Calculated properties

Al₂OSi in #122, (001) facet, terminated by a half layer of Al, with SiO beneath
functional: DFT (r2SCAN)
surface energy: 0.57 J/m2

alpha-aluminum oxide, C atom occupying an Al lattice site paired with a Zr atom occupying an Al lattice site
functional: hybrid DFT (HSE06)
remark: C_Al–Zr_Al(-4) has rearranged away from the named sites; the host may rearrange around C_Al–Zr_Al(-4); shallow levels aren't counted
lowest stable charge: -4 e